At the rMS-RPBEl level, a neutral Co-on-Ru antisite in Ti3MoRuCo (space group P4mm) (24-atom cell) shows a DOS near E_F (about ±0.4 eV) of 0.781 states/eV per atom.